DFT results

Q: What does PBE+D3(BJ) give for Bi2Sb2TeSe5 [Pm]?
A: The formation energy referenced to the R3m phases of BiSbTe3 and BiSbSe3 is -7.415 meV/atom.